formula & space group & functional & elastic constant (C11) [GPa] & elastic constant (C12) [GPa] & elastic constant (C13) [GPa] & elastic constant (C33) [GPa] & elastic constant (C44) [GPa] & elastic constant (C66) [GPa] \\
\hline
tetragonal CaHfSb & P4/nmm, No. 129 & r2SCAN+rVV10 & 120 & 68.6 & 31.9 & 122 & 38.4 & 63.7 \\